Simulation summary

Calculations on a (101) slab of Ti₂Ni (slab thickness ca. 14 Å, Miller indices {310} in the underlying cubic lattice, Nb substitution at the outermost Ti positions) with vdW-DF3-opt2 yield a density of states N(E) averaged over approximately EF ± 0.2 eV of 0.925 states/eV per atom.
Calculations on tetragonal nickel germanide (NiGe) (space group P4/nmm) with DFT-r2SCAN yield a density of states N(E) averaged over approximately EF ± 0.2 eV of 0.295 states/eV per atom and an average band velocity magnitude at EF of 6.322 10⁵ m/s.
Calculations on the (110) surface of Hf4PdCu (space group P4/mmm) (6.7 Å film) with N12 yield a density of states N(E) averaged over approximately EF ± 0.2 eV of 1.096 states/eV per atom.
Calculations on Fe2CoB2 (space group P4/mbm) with DFT-r2SCAN yield a density of states N(E) averaged over approximately EF ± 0.2 eV of 0.484 states/eV per atom, a spin polarization near the Fermi level of -45.51 % and a largest atomic spin magnetic moment of 2.426 μB.
Calculations on a (100) slab of CaRuP (around 12 Å in thickness, indices relative to the ordered structure's axes, outermost Ca exchanged for Sr) with DFT-HSE06 yield a density of states N(E) averaged over approximately EF ± 0.2 eV of 0.563 states/eV per atom.
With DFT-PBEsol, we obtain for an orthorhombic LaPt₃Al₂(110) slab (space group Cmcm) (film 12.7 angstroms in thickness) a density of states N(E) averaged over approximately EF ± 0.2 eV of 0.518 states/eV per atom.
Calculations on tetragonal HfTiZnGa (space group I4̄m2) with OFR2 yield a density of states N(E) averaged over approximately EF ± 0.2 eV of 0.776 states/eV per atom and an average band velocity magnitude at EF of 3.279 10⁵ m/s.
With DFT-r2SCAN, we obtain for tetragonal HoAu₂ (space group I4/mmm) (remark: doubtful) a density of states N(E) averaged over approximately EF ± 0.2 eV of 1.056 states/eV per atom, an average band velocity magnitude at EF of 2.738 10⁵ m/s and a spin polarization near the Fermi level of -68.39 %.
Calculations on tetragonal CoPt₄Ni (space group P4/mmm) with DFT-HSE06 yield a density of states N(E) averaged over approximately EF ± 0.2 eV of 0.346 states/eV per atom, a spin polarization near the Fermi level of -16.44 % and a largest atomic spin magnetic moment of 2.402 μB.
Calculations on tetragonal ytterbium nickel borocarbide (YbNi₂B₂C) (space group I4/mmm) with DFT-HSE06 yield a density of states N(E) averaged over approximately EF ± 0.2 eV of 0.206 states/eV per atom.
With MS-B86bl, we obtain for monoclinic Fe₂Pt₂Ni₅ (space group C2/m) a density of states N(E) averaged over approximately EF ± 0.2 eV of 0.803 states/eV per atom, a spin polarization near the Fermi level of -58.15 % and a largest atomic spin magnetic moment of 3.005 μB.
Calculations on U2Ir2Sn (space group P4/mbm) with N12 yield a density of states N(E) averaged over approximately EF ± 0.2 eV of 2.123 states/eV per atom, a spin polarization near the Fermi level of 60.71 % and a largest atomic spin magnetic moment of 1.102 μB.
With DFT-r2SCAN, we obtain for the (100) surface of ScCoBN (space group P4/nmm) (8.2 Å film) a density of states N(E) averaged over approximately EF ± 0.2 eV of 0.353 states/eV per atom.
With DFT-PBEsol, we obtain for Pd3Cu7 (space group C2/m) a density of states N(E) averaged over approximately EF ± 0.2 eV of 0.334 states/eV per atom, a polycrystalline shear modulus in the Voigt-Reuss-Hill approximation of 57.98 GPa, a VRH-averaged elastic modulus E of 157.0 GPa, a νH of 0.354, a longitudinal acoustic velocity (polycrystalline average) of 5.002 km/s and an isotropic aggregate VS of 2.378 km/s.
With DFT-r2SCAN, we obtain for a (110) film of Fe2CuAl3 (about 8 Å thick) a density of states N(E) averaged over approximately EF ± 0.2 eV of 0.479 states/eV per atom, a spin polarization near the Fermi level of -39.93 % and a largest atomic spin magnetic moment of 2.625 μB.
Calculations on a tetragonal Ti₃MoC₄(100) slab (space group I4/mmm) (film 4.3 angstroms in thickness) with DFT-HSE06 yield a density of states N(E) averaged over approximately EF ± 0.2 eV of 0.282 states/eV per atom.
Calculations on a tetragonal Y₂ZnAl(110) slab (space group P4/mmm) (film 7.5 angstroms in thickness) with r2SCAN+SOC yield a density of states N(E) averaged over approximately EF ± 0.2 eV of 0.719 states/eV per atom.
With DFT-HSE06, we obtain for a (110) slab of MgPdAuZn (approximately 13 Å thick) a density of states N(E) averaged over approximately EF ± 0.2 eV of 0.335 states/eV per atom.
With DFT-PBEsol, we obtain for an orthorhombic Sc₂HfNiCu₂Al₃(010) slab (space group Amm2) (film 17.9 angstroms in thickness) a density of states N(E) averaged over approximately EF ± 0.2 eV of 0.611 states/eV per atom.
Calculations on a (100) film of MgNi2Si2 (about 11 Å thick (on the ordered crystal's own axes)) with DFT-PBEsol yield a density of states N(E) averaged over approximately EF ± 0.2 eV of 0.456 states/eV per atom.
Calculations on the (001) surface of MoNi3 (space group Pmmn) (13.2 Å film) with OFR2 yield a density of states N(E) averaged over approximately EF ± 0.2 eV of 0.797 states/eV per atom.
With DFT-PBEsol, we obtain for the (110) surface of HfTaW2Si2 (space group Fmm2) (4.4 Å film) a density of states N(E) averaged over approximately EF ± 0.2 eV of 0.742 states/eV per atom.
Calculations on triclinic Ti₄Nb₂Mo (space group P1̄) with HLE17 yield a density of states N(E) averaged over approximately EF ± 0.2 eV of 1.476 states/eV per atom.
Calculations on a (010) slab of HfAuN (thickness t ≈ 10 Å (ordered-cell indices)) with rVV10 yield a density of states N(E) averaged over approximately EF ± 0.2 eV of 0.311 states/eV per atom.
Calculations on an orthorhombic CoNi₃Cu₂(100) slab (space group Pmn2₁) (film 4.9 angstroms in thickness) with HSE03 yield a density of states N(E) averaged over approximately EF ± 0.2 eV of 0.301 states/eV per atom, a spin polarization near the Fermi level of 3.16 % and a largest atomic spin magnetic moment of 2.179 μB.
Calculations on a rhombohedral Pt₂CuIn₄(101̄1) slab (space group R3̄m) (film 11.0 angstroms in thickness) with DFT-HSE06 yield a density of states N(E) averaged over approximately EF ± 0.2 eV of 0.334 states/eV per atom.
Calculations on a tetragonal La₂ScGe₂(100) slab (space group P4/mbm) (film 11.2 angstroms in thickness) with DFT (LDA) yield a density of states N(E) averaged over approximately EF ± 0.2 eV of 0.963 states/eV per atom.
Calculations on an orthorhombic V₃W(001) slab (space group Cmcm) (film 4.3 angstroms in thickness) with DFT-PBEsol yield a density of states N(E) averaged over approximately EF ± 0.2 eV of 1.585 states/eV per atom.
With SG4, we obtain for a hexagonal TiCu₃Al₂(101̄0) slab (space group P6₃/mmc) (film 7.1 angstroms in thickness) a density of states N(E) averaged over approximately EF ± 0.2 eV of 0.687 states/eV per atom.
With r2SCAN+SOC, we obtain for the (001) surface of TiIn (space group Pmma) (10.2 Å film) a density of states N(E) averaged over approximately EF ± 0.2 eV of 1.388 states/eV per atom.
Calculations on a (100) slab of AuCu₂In₄ (around 11 Å in thickness, indices relative to the ordered structure's axes, outermost In exchanged for Sn) with DFT-HSE06 yield a density of states N(E) averaged over approximately EF ± 0.2 eV of 0.339 states/eV per atom.
Calculations on a (100) slab of Ag₅Al₃ (~9 Å slab cut parallel to the {103} planes of the tetragonal parent structure) with rMS-RPBEl yield a density of states N(E) averaged over approximately EF ± 0.2 eV of 0.333 states/eV per atom.